SrMn2As2 (I4/mmm), (103) surface, ending in Mn over As, from the bulk band edges by r²SCAN -> electron affinity 3.2 eV
MnV5O12 (C2) by r²SCAN -> site moments (Mn) 3.92 μB
FeBe5 (F-43m), (110) surface, ending in half a plane of Be over FeBe3 by r²SCAN -> outer atoms move out from slab middle (Be) -0.14 Å
monoclinic arsenic tritelluride, iodine incorporated on the tellurium sublattice, 4i, frac. coords. 0.28 0 0.34, growth conditions minimizing the defect's E$_{form}$ by r²SCAN+rVV10 with HSE06 band edges (remark: further charges may be stable) -> formation energy with Fermi level at valence band top (charge +1) 0.91 eV, formation energy with Fermi level at valence band top (charge 0) 1.40 eV, formation energy with Fermi level at valence band top (charge -1) 1.77 eV
orthorhombic BLa$_{3}$N$_{2}$O$_{3}$ (Pnma), nitrogen-site vacancy, 4c site (0.24, 0.25, 0.3), most favorable growth conditions for this defect by r²SCAN with HSE06 band edges (remark: further charges may be stable) -> formation energy with Fermi level at valence band top (charge +3) -3.46 eV, formation energy with Fermi level at valence band top (charge +2) -2.15 eV, formation energy with Fermi level at valence band top (charge +1) -0.72 eV
monoclinic GeNa$_{3}$Te$_{3}$(011) surface (P2$_{1}$/c), top layer Na, then Na by r²SCAN+rVV10 -> outer atoms move out from slab middle (Na) -0.39 Å
Hf3ZrS8 (R-3m), interstitial H, in the growth that favours it most by r²SCAN+rVV10 with HSE06 band edges -> formation energy with Fermi level in mid gap 0.77 eV
orthorhombic aluminum oxide (Al$_{2}$O$_{3}$) (Pna2$_{1}$), carbon incorporated on the oxygen sublattice, 4a site at (0.02, 0.82, 0.13) by r²SCAN with HSE06 band edges -> transition level above valence band (-1/-2) 4.42 eV, transition level below conduction band (-1/-2) 2.58 eV
Ga2TeSe2 (I41md), N on Te's site by r²SCAN+rVV10 with HSE06 band edges -> unpaired electrons (charge 0) 1, unpaired electrons (charge -1) 0.00
Cu2S (P43212), interstitial Cu, in the growth that favours it most by r²SCAN with HSE06 band edges -> formation energy with Fermi level at valence band top (charge +1) 0.18 eV, formation energy with Fermi level at valence band top (charge 0) 1.89 eV, formation energy with Fermi level at valence band top (charge -1) 3.62 eV
LaCuO2 (P63/mmc), (10-12) surface, ending in half a plane of O over half a plane of O and CuO, from the bulk band edges by r²SCAN -> ionization potential 4.6 eV
Sr6Rh5O15 (R32), (10-11) surface, ending in half a plane of O over Sr, from the bulk band edges by r²SCAN -> electron affinity 3.4 eV
triclinic C$_{10}$H$_{18}$Cu$_{2}$N$_{4}$O$_{10}$(010) surface (P-1), top layer half a layer of H, then half a layer of H and O, from the bulk band edges by r²SCAN+rVV10 -> ionization potential 5.4 eV
monoclinic gallium(III) oxide, interstitial nitrogen by r²SCAN with HSE06 band edges (remark: further charges may be stable) -> transition level above valence band (0/-1) 3.84 eV, transition level below conduction band (0/-1) 0.34 eV
tetragonal MnNiP$_{2}$Sr(103) surface (I-4m2), top layer Mn, then P and, on the other side, top layer Ni, then P by r²SCAN -> mean surface energy 0.76 J/m², mean tensile surface stress averaged over directions 0.8 N/m
rhombohedral Li$_{7}$O$_{6}$Ta (R3), oxygen self-interstitial, at the allowed chemical potentials that minimize its formation energy by r²SCAN with HSE06 band edges -> formation energy with Fermi level in mid gap 2.08 eV
kesterite CZTS, tin-site vacancy by HSE06 -> transition level above valence band (-1/-2) 1.04 eV, transition level below conduction band (-1/-2) 0.27 eV
orthorhombic CuOZr$_{3}$ (Cmcm), Sb in dilute solid solution by r²SCAN (remark: it replaces Cu; with a chemical potential of -0.34 eV for the replaced atom) -> heat of solution from its element -1.36 eV
rhombohedral BiSb$_{3}$Te$_{6}$ (R-3m), Bi/Sb site exchange, charge: 0 by r²SCAN+rVV10 -> energy to exchange two nearby atoms -0.01 eV
trigonal As$_{2}$CaZn$_{2}$ (P-3m1), lithium incorporated on the calcium sublattice by r²SCAN with HSE06 band edges -> transition level above valence band (0/-1) 0.01 eV, transition level below conduction band (0/-1) 1.27 eV
Ba4ZrO6 (R-3c), (10-11) surface, ending in O over Zr, from the bulk band edges by r²SCAN -> electron affinity 1.6 eV
Cs2HfF6 (P-3m1), Al on Hf's site by r²SCAN with HSE06 band edges (remark: further charges may be stable) -> zero phonon line (electron capture at charge 0) 5.68 eV, relaxation energy (electron capture at charge 0) 2.52 eV, mean phonon energy (electron capture at charge 0) 55 meV, lower bound on the Huang Rhys factor (electron capture at charge 0) 45.5, classical barrier to nonradiative capture (electron capture at charge 0) 0.99 eV, emission peak if radiative (electron capture at charge 0) 3.16 eV
orthorhombic barium indate (Ba$_{2}$In$_{2}$O$_{5}$) (Pmm2), (100) surface plane, top layer Ba$_{2}$O$_{2}$, then In$_{2}$O$_{3}$, from the bulk band edges by r²SCAN -> electron affinity 1.6 eV
Hf2RuPdBi2 (I-42d), O on Bi's site, in the growth that favours it most by r²SCAN with HSE06 band edges -> formation energy with Fermi level at valence band top (charge 0) 4.97 eV, formation energy with Fermi level at valence band top (charge -1) 4.98 eV, formation energy with Fermi level at valence band top (charge -2) 5.41 eV